With GGA-PBEsol, we obtain for the (100) facet of LaIr₂SnSb (space group P4/nmm) (d_slab = 4.4 Å) a surface energy γ of 1.0 J/m². With GGA-PBEsol, we obtain for Br substituting for S in V5S4 (space group I4/m) (1 in 12) an energy of substitution of 2.2 eV. Calculations on the (110) facet of WCrFeAl (space group F4̄3m) (d_slab = 4.1 Å) with r²SCAN yield a surface energy γ of 2.2 J/m². With HSE, we obtain for Mg₂Y₃Sc (space group P4/mmm) a DOS within ~0.4 eV of EF of 0.975 states/eV per atom. Calculations on the (010) facet of Zr₂TiIr₂In₃ (space group Amm2) (d_slab = 12.9 Å) with HISS (remark: doubtful: it includes the strain energy of another functional's geometry) yield a surface energy γ of 2.1 J/m². Calculations on the (112̄0) facet of ordered Ga₀.₇₅Al₀.₂₅As₀.₇₅Sb₀.₂₅ (space group R3m) (d_slab = 8.2 Å) with HSEsol yield an ionization potential of 5.3 eV. Calculations on a Ge_Ga center (14-fold site) in Ru₃PtGa₄ (space group R3̄m) (on 1 of 16 sublattice sites) with r2SCAN+SOC yield a DOS within ~0.4 eV of EF of 0.304 states/eV per atom. With HSE, we obtain for a Va_N⁰ center (site 2 of 6) in AlB₂N₃ (space group Pm) (48-atom supercell, referenced to the pure elements) a defect formation energy of 5.4 eV. Calculations on FeCo2B (space group Pnma) with PBEsol+DMFT yield a calculated band-gap energy of 0.0 eV. With PET-OMat-S (machine-learned potential), we obtain for ScCuIn (space group P63/mmc) a G_Hill of 37.98 GPa, a Hill-averaged Young's modulus of 98.31 GPa, a c11 of 152.9 GPa, a c12 of 75.68 GPa, a c13 of 43.36 GPa and a c33 of 107.8 GPa. With DFT-LDA, we obtain for a Cl_S center (site 4 of 6) in ordered SnS₁.₅Se₀.₅ (space group P3m1) (on 1 of 18 sublattice sites) (remark: doubtful: it includes the strain energy of another functional's geometry) an energy of substitution of -0.4 eV. Calculations on the (110) surface of Ti5In4Ga (space group P4/mmm) (8.3 Å film) with HSE yield a vacuum work function of 4.2 eV. Calculations on RuNi₂Cu (space group R3m) with GGA-PBEsol yield a ΔEf of 0.2 eV per atom. Calculations on the (100) facet of WRh₃ (space group I4/mmm) (d_slab = 9.5 Å) with SOGGA yield a vacuum work function of 4.9 eV. Calculations on HZn₂BO₄ (space group P2₁) with SOGGA yield a mean high-frequency relative permittivity of 2.756 and an orientationally averaged refractive index in the long-wavelength limit of 1.660. With PET-MAD-S 1.6 (machine-learned potential), we obtain for the (101̄0) facet of MgYSc₂Zn₄ (space group R3̄m) (d_slab = 6.8 Å) a surface energy γ of 1.3 J/m².